Crystal, Space group, Case, lab value, Functional, Remark, Result
Ag₆TeSe₅, "P3m1, #156", -, -, GGA-PBEsol, -, density of states N(E) averaged over approximately EF ± 0.4 eV 0.336 states/eV per atom
Sc-Cu-Ga compound Sc₂CuGa₈, "P4/mmm, #123", -, -, r²SCAN, -, density of states N(E) averaged over approximately EF ± 0.4 eV 0.354 states/eV per atom
IrO2, Pa-3, -, -, PBE+SOC, doubtful, density of states N(E) averaged over approximately EF ± 0.4 eV 0.587 states/eV per atom
Cu3Au-type Pt₃Ni, -, -, -, PBE+rVV10L, -, density of states N(E) averaged over approximately EF ± 0.4 eV 1.464 states/eV per atom; highest spin magnetic moment among all atomic sites 0.857 Bohr magnetons
ordered CuTe₀.₅Se₀.₅, "P3m1, #156", -, -, GGA-PBEsol, -, density of states N(E) averaged over approximately EF ± 0.4 eV 0.350 states/eV per atom
calcium magnesium platinum oxide (CaMgPt₆O₈), "Pm-3, #200", -, -, r²SCAN, -, density of states N(E) averaged over approximately EF ± 0.4 eV 0.191 states/eV per atom
molybdenum disulfide, "P2₁/m, #11", -, -, rev-vdW-DF2, -, density of states N(E) averaged over approximately EF ± 0.4 eV 0.327 states/eV per atom
iron cobalt oxide (FeCoO₂), "P3m1, #156", +1.5% strain applied along the [0001] axis, -, optB86b-vdW, -, density of states N(E) averaged over approximately EF ± 0.4 eV 1.119 states/eV per atom; spin polarization near the Fermi level -66.81 %; highest spin magnetic moment among all atomic sites 3.620 Bohr magnetons
TaMo3S7Te, Cm, -1.5% biaxial strain in the (100) plane, -, vdW-DF-cx, doubtful, density of states N(E) averaged over approximately EF ± 0.4 eV 0.280 states/eV per atom
iron, "I4/mmm, #139", -, "Fe (fcc, Fm-3m): ordered moment = 0.7 μB (for Fe, metastable fcc phase)", GGA-PBE, -, density of states N(E) averaged over approximately EF ± 0.4 eV 1.282 states/eV per atom; highest spin magnetic moment among all atomic sites 1.556 Bohr magnetons
hafnium zirconium carbide (Hf₂ZrC₃), "Fmmm, #69", -, -, GGA-PBE, -, density of states N(E) averaged over approximately EF ± 0.4 eV 0.141 states/eV per atom
hafnium titanium tin sulfide (HfTi₂SnS₈), "C2/m, #12", -, -, GGA-PBEsol, -, density of states N(E) averaged over approximately EF ± 0.4 eV 0.217 states/eV per atom
ordered TaS₀.₅Se₁.₅, "R3m, #160", "(0001) biaxial strain, ε = +3%", -, LDA, doubtful, density of states N(E) averaged over approximately EF ± 0.4 eV 0.617 states/eV per atom
La3TiAl2O9, P4/mmm, -, -, r²SCAN, -, density of states N(E) averaged over approximately EF ± 0.4 eV 0.159 states/eV per atom; spin polarization near the Fermi level 49.79 %; highest spin magnetic moment among all atomic sites 0.586 Bohr magnetons
titanium molybdenum nitride (Ti₃Mo₅N₈), "Pmm2, #25", -, -, GGA-PBE, -, density of states N(E) averaged over approximately EF ± 0.4 eV 0.328 states/eV per atom
Rh-Cu-Al compound RhCu₃Al₈, "C2, #5", "(001) biaxial strain, ε = +1.2%", -, optB88-vdW, -, density of states N(E) averaged over approximately EF ± 0.4 eV 0.361 states/eV per atom